Calculated properties

RbBr(100) covered by SrSiO₃(101̄) was studied in r2SCAN+rVV10 with HSE06 band edges, where its hole barrier from SrSiO₃ into RbBr equals -0.157 eV and its electron barrier from RbBr into SrSiO₃ equals 0.941 eV.

Within r2SCAN+rVV10 with HSE06 band edges, Y₂Si₂O₇(010) covered by CaMg₂N₂(0001) is found to have a hole barrier from CaMg₂N₂ into Y₂Si₂O₇ of 2.90 eV and an electron barrier from Y₂Si₂O₇ into CaMg₂N₂ of -0.410 eV.

MgI₂(0001) covered by RbYS₂(0001) was studied in r2SCAN+rVV10 with HSE06 band edges, where its hole barrier from RbYS₂ into MgI₂ equals 3.73 eV and its electron barrier from MgI₂ into RbYS₂ equals 2.81 eV.

Within r2SCAN+rVV10 with HSE06 band edges, Li₂O(111) covered by Bi₂Te₃(0001) is found to have a hole barrier from Bi₂Te₃ into Li₂O of 0.167 eV and an electron barrier from Li₂O into Bi₂Te₃ of -6.24 eV.

Within r2SCAN+rVV10 with HSE06 band edges, MgF₂(100) covered by trigonal GeO₂(101̄1) is found to have a hole barrier from GeO₂ into MgF₂ of 1.98 eV and an electron barrier from MgF₂ into GeO₂ of -2.22 eV.

Within r2SCAN+rVV10 with HSE06 band edges, hexagonal MoTe₂(0001) covered by SrCuAs(0001), lattice match 2 is found to have a hole barrier from SrCuAs into MoTe₂ of 0.663 eV and an electron barrier from MoTe₂ into SrCuAs of -0.0207 eV.

Within r2SCAN+rVV10 with HSE06 band edges, Ba₄Ta₂O₉(0001) covered by ZnCr₂O₄(111) is found to have a hole barrier from ZnCr₂O₄ into Ba₄Ta₂O₉ of 0.336 eV and an electron barrier from Ba₄Ta₂O₉ into ZnCr₂O₄ of -1.01 eV.

CaO(100) covered by YOF(0001) was studied in r2SCAN+rVV10 with HSE06 band edges, where its hole barrier from YOF into CaO equals -1.64 eV and its electron barrier from CaO into YOF equals -0.297 eV.

R-3m Ba2NF(0001) on I4/mcm AgAuF4(112) was studied in r2SCAN+rVV10 with HSE06 band edges, where its hole barrier from Ba₂NF into AgAuF₄ equals 1.02 eV and its electron barrier from AgAuF₄ into Ba₂NF equals 0.555 eV.

Within r2SCAN+rVV10 with HSE06 band edges, Pnma Sb2Se3(100) on Pnma LaRhO3(001) is found to have a hole barrier from Sb₂Se₃ into LaRhO₃ of 0.289 eV and an electron barrier from LaRhO₃ into Sb₂Se₃ of -0.516 eV.

Within r2SCAN+rVV10 with HSE06 band edges, Cmcm Gd3NbO7(100) on F-43m GaP(110) (remark: 4f levels left out) is found to have a hole barrier from Gd₃NbO₇ into GaP of -2.51 eV and an electron barrier from GaP into Gd₃NbO₇ of -0.460 eV.

GaP(110) covered by ErAuSn(110) was studied in r2SCAN+rVV10 with HSE06 band edges (remark: 4f levels left out), where its hole barrier from ErAuSn into GaP equals 0.847 eV and its electron barrier from GaP into ErAuSn equals -1.34 eV.

Within r2SCAN+rVV10 with HSE06 band edges, SnO₂(101) covered by Al₅C₃N(0001) is found to have a hole barrier from Al₅C₃N into SnO₂ of 2.67 eV and an electron barrier from SnO₂ into Al₅C₃N of 2.12 eV.

Within r2SCAN+rVV10 with HSE06 band edges, WSe₂(0001) covered by AgYTe₂(100) is found to have a hole barrier from AgYTe₂ into WSe₂ of -0.775 eV and an electron barrier from WSe₂ into AgYTe₂ of -0.753 eV.

Within r2SCAN+rVV10 with HSE06 band edges, CaTe(100) covered by B₆As(0001), lattice match 2 is found to have a hole barrier from B₆As into CaTe of -0.477 eV and an electron barrier from CaTe into B₆As of 0.890 eV.

Cu₂O(111) covered by Cu₂CdGeS₄(110) was studied in r2SCAN+rVV10 with HSE06 band edges, where its hole barrier from Cu₂CdGeS₄ into Cu₂O equals 0.0193 eV and its electron barrier from Cu₂O into Cu₂CdGeS₄ equals -0.235 eV.

Within r2SCAN+rVV10 with HSE06 band edges, WSe₂(0001) covered by BaAu₂P₄(011) is found to have a hole barrier from BaAu₂P₄ into WSe₂ of 0.444 eV and an electron barrier from WSe₂ into BaAu₂P₄ of -0.205 eV.

Within r2SCAN+rVV10 with HSE06 band edges, Pa-3 MgSe2(100) on Fm-3m LiF(100) is found to have a hole barrier from MgSe₂ into LiF of 5.20 eV and an electron barrier from LiF into MgSe₂ of -3.99 eV.

Within r2SCAN+rVV10 with HSE06 band edges, I4/mmm Bi2O2Se(112) on Pnma GeS(100) is found to have a hole barrier from Bi₂O₂Se into GeS of -0.305 eV and an electron barrier from GeS into Bi₂O₂Se of -1.05 eV.

Within r2SCAN+rVV10 with HSE06 band edges, Pm-3m BaZrO3(110) on P-3m1 CaMg2Sb2(0001) is found to have a hole barrier from BaZrO₃ into CaMg₂Sb₂ of -3.88 eV and an electron barrier from CaMg₂Sb₂ into BaZrO₃ of -0.378 eV.

Se(101̄0) covered by InP(111)B was studied in r2SCAN+rVV10 with HSE06 band edges, where its hole barrier from InP into Se equals -0.906 eV and its electron barrier from Se into InP equals -1.10 eV.

Within r2SCAN+rVV10 with HSE06 band edges, CaZrO₃(001) covered by BAs(110) is found to have a hole barrier from BAs into CaZrO₃ of 4.40 eV and an electron barrier from CaZrO₃ into BAs of 0.522 eV.

GaAs(110) covered by K₂Se(110) was studied in r2SCAN+rVV10 with HSE06 band edges, where its hole barrier from K₂Se into GaAs equals -1.71 eV and its electron barrier from GaAs into K₂Se equals -0.0597 eV.

Within r2SCAN+rVV10 with HSE06 band edges, MgGeN₂(100) covered by Ca₂SiO₄(110), lattice match 3 is found to have a hole barrier from Ca₂SiO₄ into MgGeN₂ of -1.45 eV and an electron barrier from MgGeN₂ into Ca₂SiO₄ of 0.318 eV.